{"compound": "ordered Ag2MgIn0.5Ga0.5", "space_group": "P4/mmm", "method": "r2SCAN+SOC", "V/N [A^3/atom]": 17.8}
{"compound": "Ca2AuCuP2 (calcium gold copper phosphide)", "space_group": "P-6m2", "method": "DFT (PBEsol)", "V/N [A^3/atom]": 19.2}
{"compound": "WMoRuPt", "space_group": "Pmmm", "method": "DFT (PBEsol)", "V/N [A^3/atom]": 14.7}
{"compound": "HfAg2", "space_group": "P4/nmm", "system": "at 7.5 GPa", "method": "HSE06 hybrid DFT", "V/N [A^3/atom]": 18.1}
{"compound": "ScGa2AlN4", "space_group": "Cmmm", "system": "+3% biaxial strain in the (010) plane", "method": "r2SCAN meta-GGA", "V/N [A^3/atom]": 10.0}
{"compound": "Hf2ZnNi3Al2", "space_group": "P-4m2", "method": "r2SCAN-L", "V/N [A^3/atom]": 14.3}
{"compound": "GaSbO4 (gallium antimonate)", "space_group": "F-43m", "method": "r2SCAN+D3(BJ)", "V/N [A^3/atom]": 24.7}
{"compound": "ordered Si0.25Sn0.25Ge0.5O2", "space_group": "Imm2", "method": "DFT (PBEsol)", "V/N [A^3/atom]": 9.7}
{"compound": "intermetallic ScNbCo4", "space_group": "F-43m", "method": "r2SCAN meta-GGA", "V/N [A^3/atom]": 12.6}
{"compound": "MnPtO3 (manganese platinum oxide)", "space_group": "R-3", "method": "CHGNet 0.3.0 (machine-learned potential)", "V/N [A^3/atom]": 11.9}
{"compound": "CrHfAs2", "space_group": "P-3m1", "system": "-1% biaxial strain in the (0001) plane", "method": "N12", "V/N [A^3/atom]": 16.6}
{"compound": "ordered Y2P0.5As0.5Bi", "space_group": "P2/m", "method": "r2SCAN meta-GGA", "V/N [A^3/atom]": 27.4}